Task: estimate the r²SCAN result for Ba2CaMgAl2F14 (C2/c).
Answer: C44 35.3 GPa, C55 28.1 GPa, C66 35.9 GPa, C15 -2.2 GPa, C25 -1.7 GPa and C35 4.9 GPa

Task: estimate the r²SCAN result for ScMoSi (Pnma, No. 62).
Answer: C44 115 GPa, C55 83.6 GPa and C66 114 GPa

Q: What does r²SCAN give for La2Pd3Al2 (Cmcm, No. 63)?
A: The C11 is 140 GPa, the C12 is 69.6 GPa, the C13 is 76.2 GPa, the C22 is 140 GPa, the C23 is 60.5 GPa and the C33 is 112 GPa.

Q: What does r²SCAN give for TiCo3Al2 (Cmmm)?
A: The C11 is 347 GPa, the C12 is 69.0 GPa, the C13 is 97.3 GPa, the C22 is 347 GPa, the C23 is 94.8 GPa and the C33 is 341 GPa.